DFT (r2SCAN) gives In replacing Si at an edge-type threading dislocation with an a-type Burgers vector in silicon carbide (space group P6_3mc) (4H polytype, b = 1/3⟨11-20⟩, line direction [0001], slip plane (1-100), lowest-energy core found, defect spacing 10.1 Å along the line) a nearest-neighbor distance of In at the dislocation core, charge state -1 of 2.18 Å, a net atomic charge of In at the dislocation core from Löwdin population analysis, charge state -1 of 0.56 e, a separation between the most favourable binding site and the centre of the dislocation core in charge state -1 of 0.8 Å and a percentage excess in Voronoi volume, in the pristine core, at its preferred site in charge state -1 of 36.3 %. DFT (r2SCAN) gives amorphous LaAlO3 with one added In atom (charge state +3, averaged over the lowest-energy site in each cell) (remark: this method missed its lab check; a learned potential made the glass) a shortest In–X distance (X = any atom) of 2.06 Å. DFT (r2SCAN) gives In_Ga at the P-core Lomer edge dislocation in gallium phosphide (space group F-43m) (Burgers vector 1/2⟨110⟩, line along ⟨110⟩, glide plane (001), core structure: 5/7 ring, one defect per 15.4 Å of line) (remark: the crystal between the cell's cores is strongly sheared) a nearest-neighbor distance of In at the dislocation core, charge state 0 of 2.56 Å, a net atomic charge of In at the dislocation core from Löwdin population analysis, charge state 0 of 0.33 e, a separation between the most favourable binding site and the centre of the dislocation core in charge state 0 of 3.4 Å and a percentage excess in Voronoi volume, in the pristine core, at its preferred site in charge state 0 of 18.0 %.